DFT results

## GeS2Sr (space group R-3m, rhombohedral)
DFT-r2SCAN results
remark: doubtful
reciprocal of the direction-averaged inverse hole effective mass: 0.526 m_0

## BaFInSi (space group P4/nmm, tetragonal)
DFT-r2SCAN results
crystallographic density D_x: 5.190 g/cm^3
mean nearest-neighbor separation: 2.719 Å
cell parameter a: 4.438 Å
lattice constant c: 9.719 Å
mean distance between the indium site and the 4 closest atoms: 2.781 Å

## S4V5 (space group I4/m, tetragonal)
DFT-PBEsol results
lowest q = 0 optical phonon frequency ν_opt (minus sign if imaginary): 189.8 cm⁻¹

## MgC2 (magnesium acetylide) (space group C2/m, monoclinic)
DFT-r2SCAN results
volume: 12.1 Å³ per atom